crystal	space group	system	method	result
BiZrO₄	P-1	-	DFT-HSE06	cell volume per atom 13.2 Å^3/atom
HfNiGe(210) surface	Pnma	non-spin-polarized	DFT-r2SCAN	electron work function 4.38 eV